First-principles data

When Ge₂SeTe (space group P4/mmm, No. 123) is calculated with r2SCAN, the V/N is 24.5 Å³ per atom.

When ReSnTe₄ (space group P3m1, No. 156) is calculated with LDA (remark: doubtful: it includes the strain energy of another functional's geometry), the formation enthalpy is 0.17 eV per atom.

We ran PBE on IrRhCu6 (space group P-6m2) (at 12 GPa) and found that its N(E) within ~0.2 eV of E_F is 0.866 states/eV per atom.

When PbSnPBi (space group R3m, No. 160) is calculated with PET-MAD-S 1.6+D3(BJ) (machine-learned potential), the V/N is 37.3 Å³ per atom.